DFT results

4H-silicon carbide, C_{Si}-S_{C} associate, in its lowest form at each charge by r²SCAN (remark: not checked against measurements) → relaxation volume in charge state 0 1.9 Å^3, strain derivative of the formation energy in charge state 0 under tensile biaxial strain in the (001) plane -112 meV/%, lowest slope of formation energy vs. tensile strain among defect orientations, uniaxial stress along [100], charge 0 -94 meV/%, strain derivative of the defect formation energy for uniaxial stress along [100] (tensile strain positive), charge state 0, maximum over defect orientations 53 meV/%
atomic hydrogen on the Si-terminated (011) surface of MnP-type RhSi (lattice axes b < a < c), precovered with 6.3 Cl atoms per nm², 1.58 nm² cell by rev-vdW-DF2 → minimum bond length from adsorbed-species hydrogen to surface rhodium 1.59 angstrom